cubic ZrSrO₃ (space group Pm3̄m) (under an applied pressure of 5 GPa) was studied in BLYP, where its lowest optical-branch frequency at the BZ center (negative for an imaginary mode) equals -65.09 cm-1.
hexagonal W₄ZrC₅ (space group P6̄m2) was studied in DFT-PBEsol, where its theoretical density equals 13.67 g/cm^3, its average nearest-neighbour interatomic distance equals 2.192 Å, its a-axis lattice constant equals 2.946 Å, its lattice parameter c equals 14.32 Å and its mean distance between the zirconium site and the 6 closest atoms equals 2.345 Å.
LuNbO4 (space group P-4m2) (at 12 GPa) was studied in DFT-PBE, where its directionally averaged hole effective mass (harmonic mean) equals 1.383 m0.
A 2D sheet of BiSbSe₂Te was studied in DFT-HSE06, where its theoretical Eg^dir equals 1.655 eV.
Within DFT-PBEsol, trigonal Pb₂TaCGe₂ (space group P3m1) (under an applied pressure of 1 GPa) is found to have an electronic density of states near the Fermi level (within about 0.2 eV) of 0.463 states/eV per atom.
Within DFT (LDA), InGa3N4 (space group P3m1) (+0.5% biaxial strain in the (0001) plane) is found to have an energy relative to the unstrained structure of 0.697 meV atom⁻¹ and a direction-averaged in-plane stress σip (positive for tension) of 1.816 GPa.
Within DFT (LDA), orthorhombic ordered Ta₀.₃₇₅Nb₀.₆₂₅ (space group Pmmm) is found to have an enthalpy of formation of 0.00 eV per atom.
Within DFT-PBEsol, a 2D sheet of SnVSe₄ (-2% uniaxial strain along the shortest lattice vector) (remark: doubtful) is found to have a largest local magnetic moment (spin contribution) of 0.000 μB.
Within DFT-HSE06, Ag2TaNbO6 (space group R3) (+1.5% biaxial strain in the (0001) plane) is found to have a theoretical Eg^dir of 3.454 eV.
Within DFT (LDA), monoclinic PbSnGe₂Se₄ (space group Pm) is found to have a cell volume per atom of 24.1 Å3/atom.
orthorhombic ordered K₀.₆Na₀.₄Cl (space group Immm) was studied in DFT (LDA), where its theoretical band gap Eg equals 4.70 eV.
cubic Hf₃SiO₈ (space group P4̄3m) (in the Hf₃TiO₈ lattice) was studied in GW (G₀W₀@PBE), where its theoretical band gap Eg equals 5.80 eV.
monoclinic In₂GeSiO₇ (space group Cm) (under biaxial strain of +3.6% in the (001) plane) was studied in HSE06@PBE, where its theoretical band gap Eg equals 3.58 eV.
Within DFT-r2SCAN, orthorhombic GeZrO₃ (space group Amm2) is found to have a conduction-band effective mass of 0.58 m0.
tetragonal ordered Hf₀.₅Zr₀.₅Zn₃ (space group I4mm) was studied in RPBE, where its electronic density of states near the Fermi level (within about 0.2 eV) equals 0.340 states/eV per atom.
monoclinic Ti₃HfSi₂Ge₂ (space group Pm) (uniaxially strained by -1% along [100]) was studied in PET-OMAD-S (machine-learned potential), where its cell volume per atom equals 15.6 Å3/atom.